First-principles data

PBEsol gives SiGe3N4O2 (P1) a mixing enthalpy with respect to Cmc21 Ge2N2O and Cmc21 Si2N2O of 1.444 meV per atom.
SCAN predicts that Si3GeN4O2 (P1) (remark: doubtful: it includes the strain energy of another functional's geometry) has a mixing enthalpy with respect to Cmc21 Ge2N2O and Cmc21 Si2N2O of 1.539 meV per atom.